formula  space group  case  theory  near-Fermi-level density of states (DOS, window half-width ≈ 0.4 eV) [states/eV per atom]
CaNi4AsP2  P4/mmm  neutral As-on-P antisite, 32-atom cell  r2SCAN+SOC  0.603